First-principles data

Calculations on CuB2S4O16 (P-1) with DFT (r2SCAN) yield a hole effective mass at 14° from the a* axis of 8.2 m0 and an effective hole mass along a direction tilted 38° from the normal to the a–b plane of 20 m0.

Calculations on IrAgTe$_{2}$ (R-3m) with r2SCAN+rVV10 yield a basal-plane hole effective mass of 1.5 m0 and an effective mass of holes in the c direction of 1.1 m0.

With DFT (r2SCAN), we obtain for CaSiN$_{2}$ (P2$_{1}$/c) a m$_{h}$* at 8° from [101] of 0.99 m0, a m$_{h}$* along b of 1.4 m0 and a m$_{h}$* at 5° from [10−1] of 5.2 m0.

With r2SCAN+rVV10, we obtain for Tl3Cr2O8 (R-3m) a basal-plane hole effective mass of 4.7 m0 and an effective mass of holes in the c direction of 17 m0.

With r2SCAN+U, we obtain for Fe$_{6}$OF$_{11}$ (Amm2) an a-axis hole effective mass of 6.0 m0.

With DFT (r2SCAN), we obtain for PdCaIO$_{6}$ (P-31c) a basal-plane hole effective mass of 38 m0.

Calculations on CdLaRbCl$_{6}$ (P-31c) with r2SCAN+rVV10 yield a basal-plane hole effective mass of 17 m0 and an effective mass of holes in the c direction of 25 m0.

With DFT (r2SCAN), we obtain for Na2SeF6 (P-31m) a basal-plane hole effective mass of 5.8 m0 and an effective mass of holes in the c direction of 2.7 m0.

With r2SCAN+U, we obtain for Ta2WO6 (P42/mnm) a basal-plane hole effective mass of 1.1 m0 and an effective mass of holes in the c direction of 4.8 m0.

With DFT (r2SCAN), we obtain for Li$_{3}$CsCl$_{4}$ (Cmcm) an effective mass of holes in the c direction of 0.99 m0, an a-axis hole effective mass of 1.6 m0 and a m$_{h}$* along b of 25 m0.

Calculations on Cs$_{2}$H$_{2}$F$_{3}$Cl (Fmm2) with DFT (r2SCAN) yield a m$_{h}$* along b of 4.0 m0 and an a-axis hole effective mass of 11 m0.

Calculations on TiZr$_{2}$Pb$_{3}$O$_{9}$ (Cm) with DFT (r2SCAN) yield an effective hole mass along a direction tilted 6° from the normal to the a–b plane of 0.42 m0, a hole effective mass m$_{h}$* at 6° from [100] of 1.1 m0 and a m$_{h}$* along b of 1.4 m0.